DFT results

We ran LAK on r2SCAN geometries on an H atom (neighbours Zn at 1.98 Å (which has 4 O); nearest O at 2.37 and 2.39 Å) with the most spin in its sphere at interstitial H (charge 0; as H on metal; nearest metals Zn at 2.0 Å, Ga at 2.3 Å, Ga at 2.5 Å, Zn at 2.6 Å and Zn at 2.7 Å) in amorphous InGaZnO4 (remark: a learned potential made the glass; the structure isn't a minimum in HSE06; this form is never the stable one in HSE06) and found that its ¹H isotropic hyperfine coupling constant is 1131 MHz, its ¹H A-tensor principal value (smallest by absolute value) is 1128 MHz, its intermediate-magnitude principal value of the ¹H hyperfine tensor is 1132 MHz and its ¹H HFCC (largest-magnitude principal component) is 1133 MHz.